DFT results

EAM (force field) predicts that the (100) surface of B19 TiAu (Pmma) (18.4 Å film) has a surface energy of 1.0 J/m2.

HSEsol predicts that a 2D form of Th2S2SeH2 (R-3m, No. 166) (thickness of 3 layers) (remark: doubtful: the result may have an error that comes from the set-up or the analysis) has a mean electron effective mass of 0.60 m_e.

PBEsol gives Ge incorporated on the Sn sublattice in SnNi2As (Pmmn, No. 59) (1 out of 8) a substitution energy of 0.2 eV.

PBEsol gives the (010) surface of Hf3Ti2C2N3 (Imm2) (8.9 Å film) a work function of 3.0 eV.

HSE06 gives Ni3PtPd3Al (C2/c) a computed band gap of 0.0 eV.

r²SCAN gives the (110) surface of HfFeIrGa (F-43m) (6.5 Å film) a density of states within about 0.2 eV of the Fermi level of 0.697 states/eV per atom, a spin polarisation near the Fermi level of -42.68 % and a largest spin moment on one atom of 2.663 μB.

HSE06 predicts that Cr2La2CSi2 (I4/mmm, No. 139) has a density of states within about 0.2 eV of the Fermi level of 0.341 states/eV per atom.

HSEsol gives a slab cut parallel to the (100) plane of Au3Pd8 (approximately 8 Å thick, {510} in cubic notation, with nickel replacing the outermost palladium) a net magnetic moment of 0.3 μB/atom.

PBEsol predicts that the (010) face of Sn2SiGe2 (C2/m, No. 12) (slab thickness = 7.6 Å) has a surface energy of 0.6 J/m2.

r²SCAN gives a neutral vacancy on the N sublattice (site 3 of 4) in Al4ZnGeN6 (Cm, No. 8) (36-atom supercell) a computed widest gap near the Fermi level of 1.847 eV and a computed gap between filled and empty levels of 0.769 eV.

r²SCAN predicts that the (10-10) face of Sn3PtRu2Mg3 (P-62m, No. 189) (slab thickness = 19.4 Å) has a work function of 4.2 eV.

GFN1-xTB (tight binding) gives a neutral vacancy on the S sublattice (site 3 of 4) in MoW2NbS8 (Pmm2, No. 25) (24-atom supercell) a density of states within about 0.4 eV of the Fermi level of 0.246 states/eV per atom.